First-principles data

When a neutral Te vacancy (site 2 of 2) in Ga8Te2Se3S3 (space group P1) (32-atom cell) is calculated with r2SCAN+D3(BJ), the average outward displacement of the defect's nearest neighbors is -0.319 angstrom and the maximum atomic displacement in the host lattice is 0.363 angstrom.

We ran r²SCAN on Nb at the Ge position in alpha-cristobalite GeO$_2$ (1/8 substitution) (remark: doubtful) and found that its substitution energy E$_{sub}$ is -1.24 eV.

When Mn at the Fe position in WFe$_2$Ni (space group P4/mmm, #123) (1/16 substitution) is calculated with r²SCAN, the substitution energy E$_{sub}$ is -0.28 eV.

When ZnSnPSb(010) (space group Cc, #9) (slab thickness = 12.7 Å) is calculated with HISS, the calculated minimum vertical band gap is 1.573 eV.

We ran PBEsol on a Sn-on-Al substitution (SnAl) in BiAlLa₆ (space group P4/mmm, tetragonal) (1-in-4 replacement) and found that its electronic density of states near the Fermi level (within about 0.4 eV) is 1.193 states/eV per atom.

When Cu$_3$Sn(100) (space group I4/mmm, #139) (slab thickness = 3.8 Å) is calculated with PBEsol, the E$_{surf}$ is 1.16 J m-2.

We ran PBEsol on Hf at the Ta position in ScTa$_2$Al$_4$ (space group I4/mmm, #139) (1/8 substitution) and found that its electronic density of states near the Fermi level (within about 0.4 eV) is 0.512 states/eV per atom.

When the neutral Fe vacancy (site 3 of 6) in VFe$_{14}$Ir (space group Cmmm, #65) (supercell size: 32 atoms, reference: pure elements) is calculated with r²SCAN (remark: doubtful), the defect formation energy is 2.16 eV.

When Cs$_2$IBr$_3$ (space group Cm, #8) is calculated with PET-OMAD-S (machine-learned potential), the bulk modulus B$_0$ is 9 GPa.

When YZrBi(100) (space group P4/nmm, #129) (slab thickness = 10.8 Å) is calculated with PBEsol, the electronic density of states near the Fermi level (within about 0.2 eV) is 1.056 states/eV per atom.

When P at the O position in AgBO$_2$ (space group I$\bar{4}$2d, #122) (1/16 substitution) is calculated with r2SCAN+D3(BJ), the substitution energy E$_{sub}$ is 3.87 eV.

We ran PBEsol on Cd$_4$AlGa$_3$Bi$_4$Te$_4$ (space group R3m, #160) and found that its energy relative to the composition-weighted average of CdGaBiTe and CdAlBiTe in their R3m forms is 0.678 meV per atom.